## hexagonal BiCuTi (P6_3/mmc, no. 194)
DFT-LDA results
total magnetic moment per atom: 0.16 Bohr magnetons per atom